Computed values

SrLaPd2In4 [No. 38]; DFT (r2SCAN); nearest-neighbour bond length d(Pd–In) 2.80 angstrom; nearest-neighbour bond length d(La–Pd) 3.02 angstrom; nearest-neighbour bond length d(Sr–Pd) 3.03 angstrom